Computed values

With r2SCAN+rVV10, we obtain for bare m-ZrO$_2$(001) + 11.2 HCl(ads)/nm² in a rearranged geometry (cell area 1.07 nm²) (remark: a rebuilt layer, which a real surface needn't reach; from a provisional projection) a ⟨ICOHP⟩ of intact O–Zr back bonds before modification (lifted surface O bearing 2 added H) of -7.00 eV and a mean ICOHP of unbroken O–Zr backbonds after surface modification (lifted surface O bound to 2 added H) of -2.73 eV.